formula	symmetry	case	theory	remark	ionization potential [eV]	experimental value
WS2	-	sheet	HSEsol	-	6.13	-
tetradymite-type Bi2SeTe2	R-3m	sheet, 3 layers	PBE+D3	-	5.11	-
monoclinic tin platinum selenide (SnPtSe4)	C2/m	ultrathin sheet, 2 layers	PBE+D3(BJ)	-	5.33	-
rhombohedral boron oxide	R-3c	ultrathin sheet, 2 layers	HSE06@PBE	-	8.70	-
ordered Sn0.5Ge0.5S0.5Se1.5	-	ultrathin sheet	DFT (PBEsol)	doubtful	5.80	-
MgCd3O4	Amm2	(010) surface, 12.9 Å film	HSE06 hybrid DFT	-	6.30	-
tetragonal ordered Rb0.5Na0.5F (110) surface	P4/mmm	10.6 Å film	r2SCAN meta-GGA	-	5.80	-
zinc-blende CdS	F-43m	(110) surface, 4.2 Å film	DFT (PBE)	-	5.99	CdS (phase not stated): ionisation energy = 6.7 eV (single crystal, (110) face, 1x1 surface)
alumotantite (aluminum tantalate)	-	(010) facet, 11.4 Å film	PBE0@PBE	-	8.66	-
tetragonal ordered Ga0.2Al0.8P (100) surface	I-4m2	7.8 Å film	DFT (PBE)	-	5.68	-
indium antimonide	-	film, in (110) orientation,, about 11 Å thick	DFT (PBE)	-	4.44	-
Ba2YNbO6	Fm-3m	(110) surface, 5.9 Å film	DFT (PBEsol)	-	5.07	-